DFT results

Cu4SI2 (P21) | HSE06 | theoretical band gap 2.15 eV